Computed values

r2SCAN+rVV10 run on zinc blende ZnO co-doped with 25% Li and 25% In on the cation sites, zero external stress, random alloy modelled by one Zn24Li12In12O48 SQS finished: average Bader charge of Zn = 1.26 e, average Bader charge of In = 1.80 e, average Bader charge of Li = 0.89 e, average Bader charge of O = -1.30 e
DD-PBE0 on HSE06 geometries run on wurtzite GaN (space group P63mc), interstitial W, charge +2, spin 1, about Cs symmetry, nucleus: W with 4 N at 1.96 to 2.54 Å and 1 Ga at 2.38 Å, part of the defect and with the most spin finished: Voronoi spin population of the atom = 1.446 electrons
binary-encounter-Bethe (BEB) theory on G0W0 levels//ωB97X-D3(BJ) run on gaseous CoHF2, name: difluorohydridocobalt (remark: not checked against measurements) finished: Maxwell-averaged electron ionisation rate coefficient ⟨σv⟩ at Te = 2 eV = 3.6e-17 m³/s, Maxwell-averaged electron ionisation rate coefficient ⟨σv⟩ at Te = 3 eV = 4.7e-16 m³/s, Maxwell-averaged electron ionisation rate coefficient ⟨σv⟩ at Te = 5 eV = 4.4e-15 m³/s, Maxwell-averaged electron ionisation rate coefficient ⟨σv⟩ at Te = 10 eV = 3e-14 m³/s
harmonic transition-state theory on optB88-vdW//rev-vdW-DF2 run on the reaction Rh(cyclo[C(CH2)CHCHCHCH])(chd)* → Rh(chd)* + cyclo[C(CH2)CHCHCHCH]* on Rh(111), chd: 1,3-cyclohexadiene (remark: the same calculation in rev-vdW-DF2 missed its lab check on barriers; an adsorbate's ring lies on the surface, and has nearly left its metal; no saddle, as the path falls straight to the products) finished: decadic logarithm of the forward rate coefficient in s⁻¹ at 200 °C = 10.7, decadic logarithm of the forward rate coefficient in s⁻¹ at 300 °C = 11.1, decadic logarithm of the forward rate coefficient in s⁻¹ at 400 °C = 11.3
HSE06 on r2SCAN geometries run on amorphous phase of In-Ga-Zn-O with 4:1:1 cation stoichiometry, In atom (bonded to 6 O; to 5 O without the defect; 2.95 Å from the defect) at interstitial H (charge -1; as a hydroxyl; nearest metals Zn at 2.4 Å, In at 2.6 Å, In at 2.7 Å, In at 3.0 Å and In at 3.3 Å) (remark: such values missed their lab check, which had only other elements; a learned potential made the glass; metals trap two of the electrons, and in HSE06 such forms are almost never as stable as charge +1; includes a lasting rearrangement of the glass) finished: ¹¹⁵In nuclear quadrupole coupling constant (C_Q) = 296 MHz
DFT-PBEsol run on hydroxyl-terminated bixbyite Y2O3(111) with 3.1 bridging OH groups per square nanometer, band of the O-H stretch of OH bonded to three Y (one mode per cell) at the reacting site before the step O-H* + SiMe3(NMe2) → O-SiMe3* + HNMe2, lateral cell size 1.9 nm² (remark: not checked against measurements) finished: absolute IR intensity A per cell (E-field perpendicular to the surface) = 7.5 km/mol
HSE06 on r2SCAN geometries run on amorphous In-Ga-O with In:Ga = 1:1, O atom (bonded to 2 In and 1 Ga; 2.86 Å from the defect) at an O vacancy (charge +2; the missing O was bonded to 2 In and 1 Ga; nearest metals In at 2.1 Å, In at 2.7 Å, Ga at 3.0 Å, Ga at 3.0 Å and Ga at 3.2 Å) (remark: such values missed their lab check; a learned potential made the glass; includes a lasting rearrangement of the glass) finished: NQCC C_Q for ¹⁷O = 6.09 MHz
r2SCAN+rVV10//rev-vdW-DF2 run on the reaction SiHCl3* → SiHCl2* + Cl* on Si-terminated tetragonal WSi2(112) precovered with 14.5 Si per nm², 1.24 nm² cell (remark: the same calculation in rev-vdW-DF2 missed its lab check on clean surfaces' barriers; an adsorbed state may be short-lived; the search may have missed a lower arrangement of the layer; the saddle is mainly another motion than the bond's breaking) finished: forward activation barrier from the adsorbed reactant = 0.44 eV
r2SCAN+rVV10 run on initially bare Mo(211), after adsorbing 2.1 N per nm², 0.97 nm² cell (remark: from a provisional projection; its electronic state is in doubt; r2SCAN+rVV10's magnetism here may be an artefact) finished: pre-modification mean ICOHP of the Mo-Mo back bonds that survive, at surface Mo that becomes bonded to 1 added N = -2.28 eV, back-bond strength as mean ICOHP after modification, intact Mo–Mo bonds of surface Mo bonded to 1 added N = -1.97 eV
DFT-PBEsol run on single oxygen atom on the (10-10) face of ruthenium (remark: the same calculation in r2SCAN+rVV10 missed its lab check on barriers) finished: hopping barrier along the easiest diffusion direction = 0.481 eV
DFT-PBEsol run on perovskite KTaO3 with 4 Nb for Ta in 8 formula units, one quasi-random cell, stress-free, space group Cc, pseudocubic axes a ≤ b ≤ c (remark: not checked against measurements; includes local shifts around the defects) finished: average a-axis polar displacement of tantalum atoms = 0.046 Å, mean polar displacement Δ_Ta along b = 0.048 Å, mean polar displacement Δ_Ta along c = 0.048 Å
r2SCAN+rVV10 run on hydroxylated (-111) surface of monoclinic HfO2 with 2.3 terminal OH/nm² and 2.3 bridging OH/nm², band of the Hf-O stretch of OH bonded to Hf (mixed with the torsion of OH bonded to Hf; one mode per cell) at the reacting site before the step O-H* + SiMe2(NMe2)2 → O-SiMe2(NMe2)* + HNMe2, lateral cell size 1.3 nm² finished: fraction of the band's vibrational character from the assigned motion = 75 %